[the study of adsorption in HSE06 (starting from r2SCAN's structures)] (1 1 0) tetragonal Ti2CN surface [No. 123]: adsorption energy of H by HSE06 = 0.08 eV, adsorption energy of N by HSE06 = 0.23 eV, adsorption energy of H less that of N by HSE06 = -0.145 eV
[the study of adsorption in HSE06 (starting from r2SCAN's structures)] (0001) trigonal Cu2YP2 surface [No. 164], slab: large: adsorption energy of H by HSE06 = -0.33 eV
[the study of adsorption in HSE06 (starting from r2SCAN+rVV10's structures)] (1 0 0) tetragonal BaGe2P2 surface [No. 105] (remark: at this coverage): adsorption energy of H by HSE06 = -0.67 eV
[the study of adsorption in HSE06 (starting from r2SCAN's structures)] (1 0 2) tetragonal BeCdTe2 surface [No. 122]: adsorption energy of H by HSE06 = 1.43 eV
[the study of adsorption in HSE06 (starting from r2SCAN+rVV10's structures)] (0001) trigonal Bi4As2Se3 surface [No. 164]: adsorption energy of H by HSE06 = 1.01 eV
[the study of adsorption in HSE06 (starting from r2SCAN's structures)] HfPt4 [I4/m], (121) surface: adsorption energy of H by HSE06 = -0.68 eV, adsorption energy of S by HSE06 = -1.76 eV, adsorption energy of H less that of S by HSE06 = 1.07 eV
[the study of adsorption in HSE06 (starting from r2SCAN+rVV10's structures)] (1 0 1) orthorhombic SnInCuS4 surface [No. 74]: adsorption energy of H by HSE06 = -1.28 eV
[the study of adsorption in HSE06 (starting from r2SCAN's structures)] CaRuSi2 [P21/m], (100) surface: adsorption energy of H by HSE06 = -0.37 eV, adsorption energy of N by HSE06 = -0.43 eV, adsorption energy of H less that of N by HSE06 = 0.058 eV
[the study of adsorption in HSE06 (starting from r2SCAN's structures)] (1 3 1) orthorhombic MoTaB3 surface [No. 63]: adsorption energy of H by HSE06 = -0.36 eV, adsorption energy of S by HSE06 = -1.98 eV, adsorption energy of H less that of S by HSE06 = 1.62 eV
[the study of adsorption in HSE06 (starting from r2SCAN's structures)] Ga4TiO8 [C2/m], (20-1) surface: adsorption energy of H by HSE06 = -0.17 eV
[the study of adsorption in HSE06 (starting from r2SCAN's structures)] (1 0 0) rock-salt strontia surface, slab: large (remark: at this coverage): adsorption energy of H by HSE06 = 0.655 eV
[the study of adsorption in HSE06 (starting from r2SCAN's structures)] TaNiAs [Pnma], (210) surface: adsorption energy of H by HSE06 = -0.826 eV
[the study of adsorption in HSE06 (starting from r2SCAN's structures)] (2 0 -1) monoclinic MoTaTi surface [No. 12]: adsorption energy of H by HSE06 = -1.17 eV, adsorption energy of N by HSE06 = -3.11 eV, adsorption energy of H less that of N by HSE06 = 1.94 eV
[the study of adsorption in HSE06 (starting from r2SCAN's structures)] (0 0 1) tetragonal BiCuSbAs surface [No. 123] (remark: on one of two sides that nearly tie): adsorption energy of H by HSE06 = 0.77 eV
[the study of adsorption in HSE06 (starting from r2SCAN's structures)] (0 0 1) monoclinic rubidium tantalate surface (remark: at this coverage): adsorption energy of H by HSE06 = 1.19 eV
[the study of adsorption in HSE06 (starting from r2SCAN's structures)] (1 1 2) monoclinic Mo4Nb5Ta2 surface [No. 12]: adsorption energy of H by HSE06 = -1.11 eV, adsorption energy of Cl by HSE06 = -2.49 eV, adsorption energy of H less that of Cl by HSE06 = 1.38 eV